- MoVS<sub>2</sub>Se<sub>2</sub> (P3m1): BEEF-vdW B<sub>0</sub> 31 GPa
- Cu<sub>2</sub>SiTe<sub>2</sub>S (Cm): PBEsol cell volume per atom 22.3 Å³ per atom
- ScIrCoAl (I-4m2): PBEsol density of states within about 0.4 eV of the Fermi energy 0.324 states/eV per atom
- Rh<sub>3</sub>Cu<sub>2</sub>In (P4/mmm): HSE06 theoretical E<sub>g</sub> 0.00 eV
- Sr<sub>3</sub>Ca<sub>3</sub>Pt<sub>3</sub>Ag<sub>2</sub>Au (C2), -1.2% biaxial strain in the (100) plane: PET-OMat-S (machine-learned potential) (remark: without LO-TO splitting) highest optical phonon frequency at Γ 184 1/cm
- In<sub>2</sub>Sn (C2/m): HSE06 (remark: doubtful: it relaxed to a cell whose proportions differ from the given one's by over 8%) density of states within about 0.2 eV of the Fermi energy 0.403 states/eV per atom
- BePbGe<sub>2</sub>P<sub>4</sub> (I-4): PBEsol density of states within about 0.2 eV of the Fermi energy 0.478 states/eV per atom
- Sn<sub>3</sub>Si<sub>5</sub>GeC<sub>3</sub> (Cm): r2SCAN theoretical E<sub>g</sub> 0.00 eV
- hafnium lead nitride (Hf2PbN) (P63/mmc, #194): r2SCAN (remark: without LO-TO splitting) highest optical phonon frequency at Γ 508 1/cm
- Sc<sub>2</sub>CrAuC (P4/mmm), at 4 GPa: r²SCAN+rVV10 total magnetic moment per atom 0.49 Bohr magnetons per atom
- SeF<sub>6</sub> (Im-3m), at 8 GPa: HSE06+D3 a-axis length 5.559 Å, theoretical density 3.731 g/cc, average nearest-neighbor distance 1.680 Å, average distance from the Se site to its 6 nearest neighbors 1.680 Å
- KAuI<sub>2</sub> (P6<sub>3</sub>/mmc): r2SCAN theoretical lowest direct bandgap 3.423 eV
- LaAuO<sub>2</sub> (R-3m): HSE06 (remark: without LO-TO splitting) highest optical phonon frequency at Γ 641 1/cm
- InAl<sub>5</sub>As<sub>3</sub>P<sub>3</sub> (P3m1), -3% biaxial strain in the (0001) plane: PET-OMAD-S (machine-learned potential) (remark: without LO-TO splitting) highest optical phonon frequency at Γ 454 1/cm
- Sn<sub>2</sub>Cu (C2/c): r²SCAN+SOC cell volume per atom 22.0 Å³ per atom
- MnIrCo<sub>4</sub> (F-43m): PBEsol B<sub>0</sub> 236 GPa
- Sr<sub>4</sub>AlGa<sub>3</sub>O<sub>10</sub> (Fmm2): r2SCAN wavenumber of the lowest-lying optical phonon at the Brillouin zone centre (negative if imaginary) 25.82 1/cm, orientationally averaged electronic relative permittivity ε<sub>r</sub>,∞ 3.595, directionally averaged long-wavelength refractive index 1.896
- In<sub>3</sub>Sn (Pm-3m): PBEsol E<sub>f</sub> 0.00 eV/atom
- BaFI (P-6m2): SCAN theoretical E<sub>g</sub> 4.14 eV
- K<sub>2</sub>HgSnSe<sub>4</sub> (I-42m), +1.5% biaxial strain in the (001) plane: r²SCANh theoretical E<sub>g</sub> 2.54 eV; vs lab value: unstrained K2HgSnSe4 (tetragonal): band gap = 2.01 eV
- La4Mg3Ga (R-3m), at 3 GPa: r2SCAN (remark: without LO-TO splitting) highest optical phonon frequency at Γ 223 1/cm
- ZrPd<sub>2</sub>In (Fm-3m): PBEsol B<sub>0</sub> 157 GPa
- Al4PAsSb2 (Amm2), on the lattice of Ga4PAsSb2: r2SCAN theoretical lowest direct bandgap 1.009 eV
- Sc<sub>2</sub>InN<sub>3</sub> (P-3m1): evGW@r²SCAN theoretical E<sub>g</sub> 2.47 eV